Computed values

Crystal & Symmetry & Case & Theory & Result \\
\hline
KAg$_4$F$_5$ & #87 & (3 1 0)-oriented surface & r²SCAN+rVV10 & specific surface energy 0.44 J/m² \\
Sr$_5$B$_4$TeO$_{14}$ & #128 & - & diffusion Monte Carlo on cohesion (with LDA's fixed nodes) & DMC cohesive energy 5.87 eV/atom \\
Er$_6$MnBi$_2$ & #189 & - & r2SCAN & G 34 GPa; Young's modulus 85 GPa \\
Tl4HfTe4 & R-3 & - & r²SCAN+rVV10 & atomic volume 32.6 Å3/atom \\
BaBi$_6$V$_4$O$_{20}$ & #2 & - & HSE06 & heat of formation -1.95 eV/atom \\
Mn$_3$C & #62 & - & r2SCAN & G 86 GPa; Young's modulus 208 GPa \\
Fe$_7$Al$_{12}$ & #2 & - & r2SCAN & atomic volume 13.5 Å3/atom \\
Li3CrO4 & Pmn21 & - & r²SCAN+U & calculated smallest direct gap 0.69 eV \\
Ti$_{10}$OsSb$_5$ & #97 & - & r2SCAN & atomic volume 18.2 Å3/atom \\
Sc$_6$FeAs$_2$ & #189 & (10$\bar{1}$0)-oriented surface, without spin polarization & PBEsol & specific surface energy 1.15 J/m² \\
AgAl$_3$As$_2$Se$_2$ & #115 & - & G₀W₀@HSE06 & min. E$_g$^dir (G0W0, HSE06 start) 2.61 eV; excess of the smallest direct quasiparticle bandgap over the fundamental one in one-shot GW from HSE06 0.00 eV \\
BaSrMgAs2 & Cmc21 & - & diffusion Monte Carlo on cohesion (with LDA's fixed nodes) & DMC cohesive energy 3.45 eV/atom \\